Computed values

PBEsol on r²SCAN geometries predicts that vacancy-mediated migration of tungsten in V2AlC (space group No. 194) (substituting for Al, as a complex with a vacant Al site) (remark: not checked against measurements; activation energies built on it missed their lab check) has a barrier to migration parallel to the (001) plane of 1.37 eV and a highest transition-state energy among the impurity hops, referenced to the ground-state impurity–vacancy complex of 1.37 eV.